Simulation summary

HSE gives the (01-12) surface of AgIrF6 (R-3) (ending in F over 2 F, from the bulk band edges) an EA of 7.08 eV. HSE predicts that the (100) surface of Li3Ba2NbN4 (C2/c) (ending in Li over Ba, from the bulk band edges) has an EA of -0.39 eV. r²SCAN predicts that the diantimony pentoxide (110) surface (No. 15) (O termination above SbO, from the bulk band edges) has an EA of 6.02 eV. r²SCAN gives the CaGeN2 (100) surface (No. 122) (N termination above a half-occupied layer of N and Ca2Ge2, from the bulk band edges) an EA of 1.57 eV.